{"compound": "C11H12FIN4O3", "space_group": "P1", "method": "HSE06+D3(BJ)", "electron effective mass m* [m₀]": 1.76}
{"compound": "Cs3KRb2O6", "space_group": "Imm2", "method": "N12", "theoretical smallest valence-to-conduction band gap at the same k-point [eV]": 2.080}
{"compound": "NaRuO3", "space_group": "P21/c", "method": "PBEsol", "average distance from the Na site to its 5 nearest neighbors [Å]": 2.379}
{"compound": "tetragonal SrLi2O2", "space_group": "I41/amd, no. 141", "method": "evGW0@r²SCAN", "theoretical smallest valence-to-conduction band gap at the same k-point [eV]": 5.232}